DFT results

RuCl₂(CO)₃(ads) → RuCl(CO)₃(ads) + Cl(ads) on Ru(0001) at a Zn precoverage of 15.7 nm⁻², supercell area of 1.02 nm²; rev-vdW-DF2 (remark: this method missed its lab check on clean surfaces' barriers; it may split as it lands); activation barrier from the adsorbed reactant: 0.09 eV
the reaction CH3CH2OH* → CH3CH2O* + H* on Mo(110) precovered with 1.1 PhMe per nm², 1.75 nm² cell; RPBE//rev-vdW-DF2; activation barrier from the adsorbed reactant: 0.33 eV; reverse activation barrier from the separately adsorbed products: 1.67 eV
reaction Ir(Me-amd)(CO)2* → Ir(CO)2* + Me-amd* on Ir(111) precovered with 6.2 CH3 per nm², 1.61 nm² cell, Me-amd: N,N'-dimethylacetamidinate; optB88-vdW//rev-vdW-DF2 (remark: the same calculation in rev-vdW-DF2 missed its lab check on clean surfaces' barriers; a lower path may have been missed; the saddle is mainly another motion than the bond's breaking); activation barrier from the adsorbed reactant: 1.36 eV; energy of the transition state relative to the gas-phase reactant: -0.44 eV
reaction HfH(cyclo[CCHCHCHCH])(Cp)* → HfH(cyclo[CCHCHCHCH])* + (Cp)* on Hf/N-terminated HfN(100); optB88-vdW//rev-vdW-DF2 (remark: the same calculation in rev-vdW-DF2 missed its lab check); activation barrier from the adsorbed reactant: 0.84 eV
HCOOH(ads) → HCOO(ads) + H(ads) on Rh(111) at a F precoverage of 9.9 nm⁻², supercell area of 1.01 nm²; r2SCAN+rVV10//rev-vdW-DF2 (remark: the same calculation in rev-vdW-DF2 missed its lab check on clean surfaces' barriers; the barrier may be too high, as the path starts above the reactants' lowest state; the slab's lower magnetic state isn't used); activation barrier from the adsorbed reactant: 1.43 eV; reverse activation barrier from the separately adsorbed products: 0.96 eV
the reaction Al(CH3CH(CH2)CH3)(Me-amd)* → Al(CH3CH(CH2)CH3)* + Me-amd* on Al-terminated NiAl(100), Me-amd: N,N'-dimethylacetamidinate; RPBE//rev-vdW-DF2 (remark: DFT didn't follow the whole path); activation barrier from the adsorbed reactant: 0.74 eV
formation of cyclo[C(CCH₂)CHCHCHCH]* and H* from cyclo[C(CCH₃)CHCHCHCH]* on the CoSi₂(110) facet with Co/Si termination; RPBE//rev-vdW-DF2 (remark: the surface itself rearranges); activation barrier from the adsorbed reactant: 0.97 eV